Simulation summary

Compound & Case & Theory & Remark & Result \\
\hline
α-cristobalite SiO$_{2}$(101) slab with a surface F density of 4.9 atoms/nm² & N atom (bonded to 2 C and Zr, and to Si of the surface) of intact adsorbed Zr(NMe2)4, adsorbed at a surface density of 0.61 × 10¹⁴ per cm² & PBEsol ΔSCF on r²SCAN+rVV10 geometries & not checked against measurements; at best metastable, as a reacted form is lower & binding-energy shift of the N 1s photoelectron peak relative to the N site bonded to 2 C and Zr in the gas-phase TDMAZ precursor 2.31 eV \\
InAs(110) (bare) & band of the rock of CH3 bonded to Si (mixed with the antisymmetric Si-C stretch of CH3 bonded to Si; the 3rd highest in wavenumber of 3 such; 2 modes per cell) at the reacting site after the step SiMe3(NMe2) → SiMe3* + NMe2*, 1.6 nm² surface cell & rev-vdW-DF2 & not checked against measurements; the product may have lower forms & IR intensity per cell with the field normal to the surface 0.4 km/mol \\
gaseous Hf(OMe)4(CO) & name: carbonyltetramethoxohafnium & binary-encounter-Bethe (BEB) theory on G0W0 levels//ωB97X-D3(BJ) & not checked against measurements & rate coefficient for ionization by electron impact (Maxwell–Boltzmann distribution, k_BT_e = 2 eV) 5.9e-16 m³/s; rate coefficient for ionization by electron impact (Maxwell–Boltzmann distribution, k_BT_e = 3 eV) 4.9e-15 m³/s; rate coefficient for ionization by electron impact (Maxwell–Boltzmann distribution, k_BT_e = 5 eV) 3.2e-14 m³/s; rate coefficient for ionization by electron impact (Maxwell–Boltzmann distribution, k_BT_e = 10 eV) 1.7e-13 m³/s \\
c-Si & Se$_{Si}$–Sn$_{Si}$ center, most favourable atomic arrangement for each defect charge & DD-r²SCAN & - & defect relaxation volume in charge state +1 at E$_{F}$ = E$_{VBM}$ 16.4 Å^3; relaxation volume (charge state +1, electron reservoir at the CBM) 13.6 Å^3; linear strain dependence of the formation energy under in-plane biaxial tension on (001), defect charge +1, Fermi level pinned at the valence band edge -128 meV/%; lowest slope of formation energy vs. tensile strain among defect orientations, uniaxial stress along [110], charge +1, Fermi level at the valence band maximum -73 meV/%; max. dE_f/dε over orientations (uniaxial stress ∥ [110], tensile ε > 0, q = +1, E$_{F}$ = E$_{VBM}$) -47 meV/% \\